{"compound": "AgPd2AuF8", "space_group": "P-1, #2", "method": "r2SCAN+rVV10", "Vzz(Ag) [×10²¹ V/m²]": -7.49, "Vzz(Au) [×10²¹ V/m²]": -12.7, "quadrupole asymmetry parameter for gold": 0.18, "size of the Au NMR quadrupolar coupling CQ [MHz]": 168, "maximum gold nuclear quadrupole resonance (NQR) frequency [MHz]": 84.6}
{"compound": "CoNi4Ga5", "space_group": "P4/mmm, #123", "method": "r2SCAN with spin–orbit coupling", "Co orbital magnetic moment (spin quantization axis along a) [Bohr magnetons]": 0.039}
{"compound": "NaBaP3O9", "space_group": "P212121, #19", "system": "T/K = 300", "method": "r²SCAN", "heat-capacity-weighted anharmonic linewidth-to-frequency ratio in percent": 2.4}
{"compound": "monoclinic HfO2", "system": "Ba substitutional on Hf next to a C substitutional on O (Ba_Hf–C_O)", "method": "r²SCAN", "(1+/2+) double donor level above the valence band [eV]": 2.45}
{"compound": "Sc3RhAu2", "space_group": "P4/mmm, #123", "method": "r²SCAN", "Vzz(Au) [×10²¹ V/m²]": -2.99, "quadrupole asymmetry parameter for gold": 0.00, "size of the Au NMR quadrupolar coupling CQ [MHz]": 39.6, "maximum gold nuclear quadrupole resonance (NQR) frequency [MHz]": 19.8}
{"compound": "FeRh3Ir", "space_group": "P21/m, #11", "method": "r²SCAN", "Vzz(Ir) [×10²¹ V/m²]": 3.74, "quadrupole asymmetry parameter for iridium": 0.52, "size of the Ir NMR quadrupolar coupling CQ [MHz]": 73.8, "maximum iridium nuclear quadrupole resonance (NQR) frequency [MHz]": 38.5}
{"compound": "Tl2MoO4", "space_group": "C2", "method": "r²SCAN", "square root of the per-axis mean-square displacement (MSD) of Tl at 298 K [Å]": 0.183, "square root of the per-axis mean-square displacement (MSD) of Mo at 298 K [Å]": 0.142, "square root of the per-axis mean-square displacement (MSD) of O at 298 K [Å]": 0.210}
{"compound": "In(101) on MgO(001) (rock salt structure)", "method": "r2SCAN+rVV10", "metal–substrate distance [Å]": 3.01}
{"compound": "Ba5Bi2O10", "space_group": "Cc, #9", "system": "Cl substitutional on O (Cl_O), Wyckoff 4a, (x, y, z) = (0.45, 0.42, 0.37), μi fixed by the compound's decomposition products", "method": "r2SCAN with HSE06 band edges", "remark": "further charges may be stable", "defect formation energy E^f for a mid-gap Fermi level [eV]": -0.23}
{"compound": "ScPt2Cu", "space_group": "P4/mmm, #123", "method": "r²SCAN", "Vzz(Pt) [×10²¹ V/m²]": 20.2, "quadrupole asymmetry parameter for platinum": 0.63}
{"compound": "Ba2YPdO6", "space_group": "Fm-3m, #225", "method": "HSE06", "maximum absolute local magnetic moment on Pd (atomic-sphere integration) [Bohr magnetons]": 0.40}
{"compound": "Mg2Ni6N", "space_group": "Fm-3m, #225", "method": "r²SCAN", "Curie temperature TC [K]": 29, "T_ord (mean field) [K]": 31, "Curie–Weiss temperature [K]": 31, "spin-wave stiffness [meV Å²]": 1030, "exchange constant A [pJ/m]": 2.9}
{"compound": "Ag2HgGeTe3Se", "space_group": "Cm, #8", "method": "r2SCAN+rVV10", "u_rms of Ge along c at 298 K [Å]": 0.120, "u_rms of Te along c at 298 K [Å]": 0.147}
{"compound": "ordered Sr0.5Ca0.5Au", "space_group": "P4/mmm, #123", "method": "r²SCAN", "Vzz(Au) [×10²¹ V/m²]": -2.02, "quadrupole asymmetry parameter for gold": 0.00, "size of the Au NMR quadrupolar coupling CQ [MHz]": 26.7, "maximum gold nuclear quadrupole resonance (NQR) frequency [MHz]": 13.4}
{"compound": "In2GaF5", "space_group": "C2/c", "system": "Mg on Ga's site, in the growth that favours it most", "method": "r2SCAN+rVV10 with HSE06 band edges", "remark": "further charges may be stable", "defect formation energy E^f for a mid-gap Fermi level [eV]": 0.59}
{"compound": "Gd3UO4Br4", "space_group": "Amm2, #38", "method": "r2SCAN+rVV10", "overall nucleus-to-nucleus thickness of the 2D sheet [Å]": 5.63}